compound  symmetry  system  theory  result
KAg₂As  I4/mmm  -  r²SCAN  theoretical least direct gap 1.06 eV
LaPt₂Au₃  P6/mmm  -  r²SCAN  volume 20.0 Å³ per atom
Pb₂FeVO₆  Cm  -  r²SCAN+U  density 7.76 g/cm³
SrSnGeSe₄  Ama2  -  G0W0@r²SCAN (with r²SCAN's spin-orbit coupling added)  theoretical least direct gap by G0W0 with spin-orbit coupling 2.26 eV; theoretical excess of the least direct gap over the band gap by G0W0 with spin-orbit coupling 0.12 eV
Zn₂Ga₂Te₃Cl₄  P1  -  HSE  theoretical band gap 3.41 eV
double perovskite Ba2YBiO6  Fm-3m  -  HSE  theoretical band gap 3.86 eV
TiTa₄C₅  I4/mmm  -  r²SCAN  formation energy -0.78 eV per atom
NiAlSi  F-43m  pair: Al Si  a learned potential  cost of the cheapest exchange of two atoms by a learned potential 0.40 eV; height of the lowest other order in a small cell by a learned potential 29 meV per atom
Li₅VO₂F₄  P3̄m1  -  r²SCAN+U  volume 8.4 Å³ per atom
LaIr₂Ge₂  I4/mmm  -  PBEsol with the coupling to phonons  Sommerfeld coefficient γ 5.00 mJ/(mol K²)
BaBiTe3  P4/nmm  -  r²SCAN+rVV10  volume 35.9 Å³ per atom
RaPb₂Cl₆  P3̄m1  -  r²SCAN+rVV10  magnetic moment 0.00 μB per atom
Fe2IrGe  F-43m  -  r²SCAN  largest atomic moment 3.02 μB; magnetisation 1.26 T; size of the spin polarisation at Fermi level 22 %; lead of parallel spins over the best other order 150 meV per magnetic atom
CaYPd₄Au₂  Pmm2  -  r²SCAN  magnetic moment 0.00 μB per atom
NaTiO(PO₄)  Cc  gap: HSE06  the Bethe-Salpeter equation (on r²SCAN's bands, from HSE06's gap)  photon energy of the first bright exciton (counted from HSE06's gap) 3.63 eV
KSrCeSbO₆  F4̄3m  -  r²SCAN+rVV10  magnetic moment 0.00 μB per atom
AuSiP  R-3m  -  HSE  formation energy -0.22 eV per atom
CaCu2Si2  I4/mmm  -  r²SCAN  phonon-limited resistivity at 300 K along the best direction 6.87 μΩ cm; ratio of the highest to the lowest resistivity by direction 1.41; phonon-limited resistivity at 77 K by Ziman's formula in r2SCAN 1.03 μΩ cm; rise of the phonon-limited resistivity with temperature at 300 K in r2SCAN 0.393 % per K; Drude lifetime of the electrons at 300 K in r2SCAN 16.2 fs; plasma energy in r2SCAN 5.95 eV
LiCaSb  Pnma  -  r²SCAN  density-of-states mass of the electrons 0.83 mₑ; electron mass in the lightest direction 0.23 mₑ; electron mass in the heaviest direction 1.06 mₑ; electrons' distance to the next band at their edge 0.59 eV; density-of-states mass of the holes 0.35 mₑ; hole mass in the lightest direction 0.15 mₑ
BaTa2O2Cl8  P4nc  no spin  r²SCAN+rVV10  volume 26.4 Å³ per atom
SnSb₂Te₃I₂  R3̄m  -  r²SCAN+rVV10 with independent particles and HSE06's gap, at long wavelengths  long-wave birefringence by independent particles 0.553; long-wave refractive index by independent particles 4.44
CsLi(NH₂)₂  P6₂22  -  r²SCAN+rVV10  bulk modulus 24 GPa; shear modulus 10 GPa; Young's modulus 27 GPa
Sc₂Nb₂C₃  R3̄m  -  r²SCAN+rVV10  density 5.49 g/cm³; energy above competing phases 27 meV/atom; cohesive energy 7.18 eV/atom; states at Fermi level 0.22 per eV per atom
Ac₃Ir  P3̄m1  -  r²SCAN, from the Fermi surface  mean plasma frequency 2.67 eV